DFT (r2SCAN) run on Ti_Ni substitutional defect at the coincidence-site interface of NiAl(110) and cubic (3C) SiC(111) with Si termination, most stable site, one solute atom per 1.16 nm², matched at 10:14 surface cells, rotated by 10.9°, SiC strained by 1.4% and -0.6% (remark: an idealized interface, with no sites tried inside the SiC) finished: distance from the Ti solute to the nearest C atom = 2.37 Å, distance from the Ti solute to the nearest Al atom = 2.62 Å, distance from the Ti solute to the nearest Si atom = 2.63 Å, distance from the Ti solute to the nearest Ni atom = 2.79 Å, QTAIM charge of the Ti solute = 1.04 e, on-site moment of the Ti solute by Hirshfeld population analysis = 0.00 μ_B